1. W4AuGeC2 [P-6m2]: r²SCAN elastic constant C33 364.5 GPa, elastic constant C44 94.47 GPa, Poisson's ratio (Hill average) 0.347, longitudinal speed of sound in a polycrystal 4.841 km/s, transverse speed of sound in a polycrystal 2.341 km/s, elastic Debye temperature 327.8 K
2. NaLaHf2O6 [R3]: PBEsol+U (remark: doubtful) hole mass (harmonic mean over directions) 3.531 m_e
3. PdGeSe4 [P2/m]: rev-vdW-DF2 volume 22.1 Å³/atom
4. YPd2Al [P63/mmc]: r²SCAN+D3(BJ) volume 18.4 Å³/atom